Calculated properties

crystal, space group, theory, V/N [Å³/atom]
Zn2Si, Fm-3m, HISS, 16.9
SrLaPSe, R3m, SevenNet-l3i5 (machine-learned potential), 29.7
Au₂Zr, "I4/mmm, #139", rev-vdW-DF2, 18.7
Co₃KCs₂Se₆, "C2/m, #12", DFT (PBEsol), 22.1